DFT results

We ran HSE06-D3(BJ)//r2SCAN+rVV10 on the etch step (*O)SiF2(CH3) + H2O(g) → *OH + SiF2(CH3)(OH)(g) (H2O breaking the last Si-O back bond) on α-cristobalite SiO2(101) with 4.9 single silanols per nm² (1.63 nm² cell) and found that its lowest unoccupied energy level of the slab relative to vacuum after the reaction step and removal of any gaseous product is -1.45 eV.